Simulation summary

Within HSE06 on r2SCAN geometries, an O atom (bonded to 2 In, 1 Ga and 1 Zn at 1.88 to 2.17 Å) in a-InGaZnO$_{4}$ (pristine, quenched model 1) (remark: such values missed their lab check; a learned potential made the glass; the sign means little, as η is near 1) is found to have a C_Q (e²qQ/h) of ¹⁷O of -1.92 MHz.